Computed values

GeSi (space group R3m), ε_biax = -0.5% in the (112̄0) plane by Tersoff (force field) → energy relative to the unstrained cell 0.636 meV/atom, mean in-plane stress, positive in tension -0.964 GPa
orthorhombic tridymite (silica) (space group C222₁), -1.2% [100] uniaxial strain by Tersoff (force field) → energy relative to the unstrained cell 0.502 meV/atom, uniaxial stress, positive in tension -0.864 GPa
Hf₃N₂Zr (space group Amm2), +2.4% [001] uniaxial strain by PET-MAD-S 1.6 (machine-learned potential) → energy relative to the unstrained cell 7.715 meV/atom, uniaxial stress, positive in tension 6.335 GPa
CFKO₃Sr (space group P6̄m2), +1.5% [0001] uniaxial strain by DFT (r2SCAN) → energy relative to the unstrained cell 1.093 meV/atom, uniaxial stress, positive in tension 1.423 GPa
Ba₂O₆PbSn (space group P4/mmm), +1% [110] uniaxial strain by DFT (PBEsol) → energy relative to the unstrained cell 0.904 meV/atom, uniaxial stress, positive in tension 2.140 GPa
KCuH3 (space group I4/mcm), +3% biaxial strain in the (001) plane by PET-OMAD-S (machine-learned potential) → energy relative to the unstrained cell 3.167 meV/atom, mean in-plane stress, positive in tension 1.430 GPa
Cu₃Ni₂ (space group C2/m), biaxially strained by +2.4% in the (001) plane, cell otherwise fixed by EAM (force field) → energy relative to the unstrained cell 13.48 meV/atom, mean in-plane stress, positive in tension 7.326 GPa
SrZn2P2 (space group P-3m1), +3% shear strain between [11-20] and [0001] by PET-MAD-S 1.6 (machine-learned potential) → energy relative to the unstrained cell 2.363 meV/atom, shear stress 1.194 GPa